Calculated properties

[LDA] perovskite compound CaZrO3, epitaxial (001) film, in-plane biaxial strain of 0%, orthorhombic Pnma, pseudocubic a ≤ b, monodomain, 0 K, strain held fixed (remark: not checked against measurements): mean static dielectric constant ε0 = 37.8, out-of-plane static κ = 28.3, static dielectric constant along a = 27.6, static permittivity in the b direction = 57.6, c-axis static κ = 28.2
[HSE06-D3(BJ)//r2SCAN+rVV10] H-terminated Si(100)-(2×1) (one H per dimer atom), etch step (*Si)2(*SiH)SnF + HF(g) + H2O(g) → (*Si)2SnF2 + *SiH2 + H2O(g) (HF breaking the Sn-Si dimer bond, with H2O as the proton's relay; Sn in place of the reacting Si atom), in-plane cell area of 1.18 nm² (remark: not checked against measurements): energy change on co-adsorbing the two unreacted molecules (negative means bound) = -0.98 eV, energy of reaction for infinitely separated reactants and products = -0.36 eV, final-state energy relative to the separated reactants (products still adsorbed) = -0.72 eV, E_des of the gaseous product = 0.36 eV
[r²SCAN] single interstitial Al atom in a-Ta36Si14N50, relaxed from the largest voids, site-averaged (remark: a learned potential made the glass): Bader charge of Al at the saddle point of the lowest-barrier hop = 2.47 e, Bader volume of Al at the saddle point of the lowest-barrier hop = 4.0 Å3, Al magnetic moment at the saddle point of the easiest hop = 0.0 Bohr magnetons, nearest-neighbor distance of Al at the saddle point of the lowest-barrier hop = 1.85 Å
[RPBE//rev-vdW-DF2] beta-TiCl3 (P63/mcm) (remark: not checked against measurements; has imaginary modes; open d shells are described poorly without a U): Gibbs free energy of formation at 200 °C from solid Ti and Cl2 gas at 1 bar (harmonic approximation) = -1.248 eV/atom, Gibbs free energy of formation at 300 °C from solid Ti and Cl2 gas at 1 bar (harmonic approximation) = -1.190 eV/atom, Gibbs free energy of formation at 400 °C from solid Ti and Cl2 gas at 1 bar (harmonic approximation) = -1.134 eV/atom
[PBEsol] strontium gold silicide SrAu2Si2 (I4/mmm, #139), r2SCAN lattice parameters and atomic positions: average Fermi velocity = 8.90 ×10⁵ m/s
[optB88-vdW//r2SCAN+rVV10] amorphous HfO2 with 6.7 OH/nm², tetrakis(ethylmethylamido)hafnium adsorbed on a full inhibitor layer of (dimethylamino)trimethylsilane (bound by SiMe3(NMe2) + H* → SiC3H9* + C2H7N; 2.5 per nm²), less one molecule per cell,, supercell area of 1.19 nm² (remark: not checked against measurements; crowded by its periodic images; one patch of a glass that a learned potential made): adsorption energy of the intact molecule, negative when bound = -1.57 eV
[rev-vdW-DF2] pseudomorphic Co overlayer on Mo(100) (remark: the same calculation in r2SCAN+rVV10 missed its lab check on wetting): incremental formation energy per atom of layer 1 vs. unstrained bulk metal (negative values indicate wetting) = -0.30 eV, energy per atom to add ML 2, referenced to strain-free bulk metal = 0.28 eV, energy per atom to add ML 3, referenced to strain-free bulk metal = 0.23 eV, excess surface energy of the monolayer-covered substrate over the bare substrate, bulk-metal reference = -0.49 J m-2, first-layer binding energy per atom with respect to isolated gas-phase atoms (positive if bound) = 5.47 eV, subsurface burial energy of the first monolayer, per atom (negative if burial is favored) = 0.59 eV
[transition-state theory on rev-vdW-DF2//r2SCAN+rVV10] methylated a-SiO2 (SiOCH model) with 2.8 Si-CH3 and 1.4 OH per nm², reaction O-H* + TiI4 → O-TiI3* + HI, lateral cell area 1.45 nm², under 10 Pa of gas (remark: this method missed its lab check on sticking probabilities; one patch of a glass that a learned potential made; the slab may have a lower form): log10 of the net rate per site in s⁻¹ at 150 °C, ignoring competing reactions = 0.1, log10 of the net rate per site in s⁻¹ at 250 °C, ignoring competing reactions = -0.2, log10 of the net rate per site in s⁻¹ at 350 °C, ignoring competing reactions = -0.4, log10 of the net rate per site in s⁻¹ at 450 °C, ignoring competing reactions = -0.4